DFT (r2SCAN) predicts that hexagonal HfSe (No. 187) has a shear modulus of elasticity of 83 GPa and a Young's modulus of elasticity of 206 GPa. r²SCAN+rVV10 predicts that RbRhS2 (R-3m) has a shear modulus of elasticity of 41 GPa and a Young's modulus of elasticity of 104 GPa.